Computed values

HSE06 ΔSCF on r2SCAN geometries gives an In atom (neighbours O at 2.04, 2.09, 2.11, 2.18 and 2.27 Å; nearest metal Ga at 2.84 Å) in a-InGaZnO4 (cooling rate 3 K/ps) (quenched structure 1, no defects) (remark: not checked against measurements; a learned potential made the glass) an In 3d core-level binding energy shift relative to the In average in the defect-free film of 0.19 eV.